optB86b-vdW on r2SCAN geometries run on TiSi2 (#70), scandium diffusing by the vacancy mechanism, Ti-site species + V_Ti pair, cell setting a < b < c, chemical-potential range cut off by elemental precipitation or spontaneous vacancies, stability against other compounds not imposed (remark: the same calculation in r2SCAN missed its lab check; an upper bound; diffusion in real samples may be far faster) finished: activation energy of diffusion with equilibrium vacancies (Ti-rich) = 7.64 eV, activation energy of diffusion with equilibrium vacancies (Si-rich) = 5.99 eV
RPBE on r2SCAN geometries run on W2C (#162), zirconium diffusing by the vacancy mechanism, substitutional on the W site, paired with a W vacancy, chemical potentials limited by the elemental phases or spontaneous vacancy formation, competing compounds neglected (remark: the same calculation in r2SCAN missed its lab check; diffusion in real samples may be far faster) finished: activation energy of diffusion with equilibrium vacancies (W-rich) = 4.36 eV, activation energy of diffusion with equilibrium vacancies (C-rich) = 4.31 eV
optB86b-vdW on r2SCAN geometries run on Ni2Al3 (#164), rhodium diffusing by the vacancy mechanism, substitutional on the Ni site, paired with a Ni vacancy, chemical potentials limited by the elemental phases or spontaneous vacancy formation, competing compounds neglected (remark: the same calculation in r2SCAN missed its lab check; diffusion in real samples may be far faster) finished: activation energy of diffusion with equilibrium vacancies (Ni-rich) = 4.52 eV, activation energy of diffusion with equilibrium vacancies (Al-rich) = 2.98 eV
PBEsol on r2SCAN geometries run on MoP (#187), zinc diffusing by the vacancy mechanism, substitutional on the P site, paired with a P vacancy, chemical potentials limited by the elemental phases or spontaneous vacancy formation, competing compounds neglected (remark: the same calculation in r2SCAN missed its lab check; diffusion in real samples may be far faster) finished: activation energy of diffusion with equilibrium vacancies (Mo-rich) = 3.63 eV, activation energy of diffusion with equilibrium vacancies (P-rich) = 5.16 eV
PBEsol on r2SCAN geometries run on NiSi (#62), rhodium diffusing by the vacancy mechanism, Ni-site species + V_Ni pair, cell setting b < a < c, chemical-potential range cut off by elemental precipitation or spontaneous vacancies, stability against other compounds not imposed (remark: the same calculation in r2SCAN missed its lab check; diffusion in real samples may be far faster) finished: activation energy of diffusion with equilibrium vacancies (Ni-rich) = 4.52 eV, activation energy of diffusion with equilibrium vacancies (Si-rich) = 3.34 eV
optB86b-vdW on r2SCAN geometries run on NbN (#187), beryllium diffusing by the vacancy mechanism, substitutional on the N site, paired with a N vacancy, chemical potentials limited by the elemental phases or spontaneous vacancy formation, competing compounds neglected (remark: the same calculation in r2SCAN missed its lab check; diffusion in real samples may be far faster) finished: activation energy of diffusion with equilibrium vacancies (Nb-rich) = 4.59 eV, activation energy of diffusion with equilibrium vacancies (N-rich) = 7.26 eV
r2SCAN run on ScAl (#221), indium diffusing by the vacancy mechanism, from In_Sc plus V_Sc, ground-state pair has In moved to the Al sublattice, rich-limit chemical potentials from the elements or vanishing vacancy formation energy, competing compounds neglected (remark: this method missed its lab check; the whole cell distorts, so it may depend on the cell's size; an upper bound; diffusion in real samples may be far faster) finished: activation energy of diffusion with equilibrium vacancies (Sc-rich) = 2.59 eV, activation energy of diffusion with equilibrium vacancies (Al-rich) = 1.61 eV
optB86b-vdW on r2SCAN geometries run on RuSi (#221), sodium diffusing by the vacancy mechanism, substitutional on the Ru site, paired with a Ru vacancy, chemical potentials limited by the elemental phases or spontaneous vacancy formation, competing compounds neglected (remark: the same calculation in r2SCAN missed its lab check; an upper bound; sensitive to the numerical settings; diffusion in real samples may be far faster) finished: activation energy of diffusion with equilibrium vacancies (Ru-rich) = 4.60 eV, activation energy of diffusion with equilibrium vacancies (Si-rich) = 4.00 eV
PBEsol on r2SCAN geometries run on PtAl2 (#225), silicon diffusing by the vacancy mechanism, substitutional on the Al site, paired with an Al vacancy, chemical potentials limited by the elemental phases or spontaneous vacancy formation, competing compounds neglected (remark: the same calculation in r2SCAN missed its lab check; diffusion in real samples may be far faster) finished: activation energy of diffusion with equilibrium vacancies (Pt-rich) = 2.52 eV, activation energy of diffusion with equilibrium vacancies (Al-rich) = 3.82 eV
RPBE on r2SCAN geometries run on IrSi (#62), palladium diffusing by the vacancy mechanism, Ir-site species + V_Ir pair, cell setting b < a < c, chemical-potential range cut off by elemental precipitation or spontaneous vacancies, stability against other compounds not imposed (remark: the same calculation in r2SCAN missed its lab check; an upper bound; diffusion in real samples may be far faster) finished: activation energy of diffusion with equilibrium vacancies (Ir-rich) = 4.39 eV, activation energy of diffusion with equilibrium vacancies (Si-rich) = 3.07 eV
r2SCAN run on ZrSi2 (Cmcm), Ta migration by the vacancy mechanism, on Zr's site, paired with a vacancy of Zr, axes c < a < b, rich limits set by the pure elements or spontaneous vacancies, ignoring other compounds (remark: this method missed its lab check; diffusion in real samples may be far faster) finished: activation energy of diffusion with equilibrium vacancies (Zr-rich) = 8.13 eV, activation energy of diffusion with equilibrium vacancies (Si-rich) = 6.54 eV
r2SCAN run on NbAl3 (#139), manganese diffusing by the vacancy mechanism, substitutional on the Al site, paired with an Al vacancy, chemical potentials limited by the elemental phases or spontaneous vacancy formation, competing compounds neglected (remark: this method missed its lab check; diffusion in real samples may be far faster) finished: activation energy of diffusion with equilibrium vacancies (Nb-rich) = 3.05 eV, activation energy of diffusion with equilibrium vacancies (Al-rich) = 3.70 eV